Simulation summary

CsAsSeS5 (Pmn21, #31)
functional: r2SCAN+rVV10
mean surface energy of the equilibrium shape: 0.17 J/m²
flatness of the equilibrium shape: 1.07

CaPbS2 (P4/mmm, #123)
functional: HSE06
computed band gap: 1.06 eV

YB2C (Pbam, #55), (0 1 1) facet
functional: r²SCAN
surface energy: 2.01 J/m²

La5Se5S2 (C2/m, #12), (0 0 1) facet
functional: r²SCAN
adsorption energy of whole NH3 in r2SCAN: -0.97 eV

InGa3Ge2S2 (C2, #5), (1 1 -1) facet
functional: r²SCAN
surface energy: 0.61 J/m²

BaAg (Pnma, #62)
functional: r²SCAN
computed band gap: 0.00 eV

Zn3OF4 (P-4m2, #115)
functional: DD-r2SCANH with spin-orbit coupling
computed band gap: 7.17 eV

InGeF7 (P-1)
functional: HSE06
computed band gap: 5.75 eV

Ti7CdB12Sb (P3m1), (0001) surface
functional: r²SCAN
surface energy: 0.29 J/m²

Zr3TiO (Pm-3m, #221), (2 1 1) facet
functional: r2SCAN+rVV10
work function: 3.68 eV

Ba4Ca8H21F3 (P-62m, #189)
functional: DD-r2SCANH with spin-orbit coupling
excess of the least direct gap over the band gap by DD-r2SCANH: 0.15 eV

SrHf(BO3)2 (R-3, #148)
functional: an estimate of Ce³⁺'s light (r2SCAN+U ΔSCF and a learned potential's force constants)
estimated Stokes shift of Ce³⁺: 0.14 eV
estimated width of each of Ce³⁺'s two emission bands at 300 K: 151 meV